First-principles data

Q: What does DFT (LDA) give for an Y$_4$ScCu$_5$(110) slab (space group P4/mmm, #123) (film 9.6 angstroms in thickness)?
A: The work function is 3.47 eV.

Task: estimate the DFT-r2SCAN result for a BaMg$_2$Ag$_2$Ga$_2$(11$\bar{2}$0) slab (space group R$\bar{3}$m, #166) (film 11.3 angstroms in thickness).
Answer: work function 3.67 eV

Q: What does HISS give for a Rh$_5$Zn$_4$Si(101) slab (space group P4/mmm, #123) (film 5.8 angstroms in thickness)?
A: The work function is 4.24 eV.

Q: What does BEEF-vdW give for a Ti$_2$Ir$_3$Sn$_2$(11$\bar{2}$0) slab (space group R3m, #160) (film 4.4 angstroms in thickness)?
A: The work function is 4.31 eV.

Q: What does rVV10 give for a sheet of Hf2Zr3Se4Te6 (space group Cm) (1 layer)?
A: The work function is 5.00 eV.

Q: What does DFT-r2SCAN give for an Au$_3$Ag(100) slab (space group I4/mmm, #139) (film 8.1 angstroms in thickness)?
A: The work function is 4.79 eV.

Q: What does DFT-r2SCAN give for Sb$_{Se}$ (3-fold site) in a sheet of ZrSe$_3$ (16.7% Sb substitution) (remark: doubtful: the cells may differ in a second way, such as a distortion that only some of them made, so their differences needn't come from the stated change)?
A: The work function is 5.32 eV.

Task: estimate the r2SCAN+SOC result for an In$_2$AlPAs$_2$(10$\bar{1}$0) slab (space group P$\bar{3}$m1, #164) (film 10.0 angstroms in thickness).
Answer: work function 4.43 eV

Q: What does vdW-DF-C09 give for the (10-10) surface of Y2RhGa3 (space group P63/mmc) (9.4 Å film)?
A: The work function is 2.72 eV.

Task: estimate the HISS result for the (11-20) surface of CoAuIn3 (space group P3m1) (4.5 Å film).
Answer: work function 4.28 eV

Task: estimate the HSEsol result for the (10-10) surface of Hf3RhPd2Al3 (space group P-62m) (12.4 Å film).
Answer: work function 3.99 eV

Q: What does DFT (LDA) give for a thin film exposing the (100) face of VWRu (~8 Å thick, outermost Ru replaced by Ni)?
A: The work function is 3.55 eV.

Task: estimate the DFT-PBEsol result for a PtAu(10$\bar{1}$0) slab (space group P6$_3$/mmc, #194) (film 9.7 angstroms in thickness).
Answer: work function 5.56 eV

Task: estimate the HSE12s result for a Zr$_4$GaSnC$_2$(11$\bar{2}$0) slab (space group P$\bar{6}$m2, #187) (film 5.0 angstroms in thickness).
Answer: work function 3.32 eV

Q: What does DFT-PBEsol give for an ordered Hf$_{0.2}$Ti$_{0.8}$C(100) slab (space group I4/m, #87) (film 10.3 angstroms in thickness)?
A: The work function is 4.17 eV.

Q: What does DFT-r2SCAN give for a PtNi$_2$(010) slab (space group C2/m, #12) (film 7.3 angstroms in thickness)?
A: The work function is 5.10 eV.

Q: What does TM give for the (110) surface of IrRh2Pt (space group P4/mmm) (7.6 Å film)?
A: The work function is 5.40 eV.

Task: estimate the r2SCAN+rVV10 result for a VFeGa(110) slab (space group I4mm, #107) (film 14.1 angstroms in thickness).
Answer: work function 4.80 eV

Q: What does DFT-PBEsol give for a Ru$_4$RhNi(11$\bar{2}$0) slab (space group P3m1, #156) (film 8.0 angstroms in thickness)?
A: The work function is 4.58 eV.

Q: What does DFT (LDA) give for a MoNiB$_2$(010) slab (space group P2$_1$/m, #11) (film 4.5 angstroms in thickness)?
A: The work function is 5.05 eV.

Task: estimate the vdW-DF2 result for an YMnSiN(100) slab (space group P4/nmm, #129) (film 3.6 angstroms in thickness) (remark: doubtful).
Answer: work function 4.14 eV

Task: estimate the DFT-PBEsol result for a thin film exposing the (101) face of BaMgAu (approximately 12 Å thick, indexed in the ordered unit cell, with Si on the outermost Au sites).
Answer: work function 3.48 eV

Q: What does DFT-PBEsol give for an In$_4$PAs$_2$Sb(100) slab (space group I$\bar{4}$2m, #121) (film 15.4 angstroms in thickness) (remark: doubtful)?
A: The work function is 4.62 eV.

Task: estimate the mBEEF result for a MgY$_2$Se$_3$(001) slab (space group I4/mmm, #139) (film 8.6 angstroms in thickness).
Answer: work function 2.22 eV

Task: estimate the TM result for an YPo(001) slab (space group Fm$\bar{3}$m, #225) (film 15.6 angstroms in thickness).
Answer: work function 3.30 eV

Task: estimate the DFT-HSE06 result for the (110) surface of Co2CuAl3 (space group P4/mmm) (6.0 Å film) (remark: doubtful).
Answer: work function 4.83 eV

Task: estimate the DFT-HSE06 result for an Y$_3$RhGa$_3$Sn$_2$(10$\bar{1}$0) slab (space group P$\bar{6}$2m, #189) (film 12.4 angstroms in thickness).
Answer: work function 3.41 eV

Q: What does rVV10 give for a Nb$_4$Mo$_3$Ru$_2$(10$\bar{1}$0) slab (space group P$\bar{3}$m1, #164) (film 7.7 angstroms in thickness)?
A: The work function is 4.23 eV.

Task: estimate the DFT-r2SCAN result for an YInSn(11$\bar{2}$0) slab (space group P3m1, #156) (film 11.4 angstroms in thickness).
Answer: work function 4.06 eV

Task: estimate the DFT-PBEsol result for a MgTi(101) slab (space group P4/nmm, #129) (film 10.9 angstroms in thickness).
Answer: work function 3.63 eV

Q: What does HSE06+D3(BJ) give for a 2D sheet of GeSeTe (space group P3m1, #156) (N = 4 layers) (remark: doubtful)?
A: The work function is 5.29 eV.

Q: What does DFT-HSE06 give for a CaSc$_4$Zn$_5$(110) slab (space group P4/mmm, #123) (film 4.7 angstroms in thickness)?
A: The work function is 3.51 eV.